Calculated properties

According to DFT-r2SCAN, Lu on the Hf site (LuHf) in orthorhombic HfO<sub>2</sub> in Pca2<sub>1</sub> (total magnetic moment 1 μB for q = 0 and 0 μB for q = -1) (remark: the same atoms are lower as another defect; such values missed their lab check) has an energy of the effective phonon mode at charge 0, 1D configuration coordinate for the 0/-1 transition of 19 meV, a structural relaxation energy of the q = -1 state from the atomic positions of the q = 0 state of 0.79 eV, a Huang–Rhys S of the final charge state -1 after a vertical transition at the geometry of charge state 0 of 21, an energy of the effective phonon mode at charge -1, 1D configuration coordinate for the 0/-1 transition of 28 meV and a luminescence band width at 0 K for capture of an electron by the defect with charge 0 of 0.50 eV.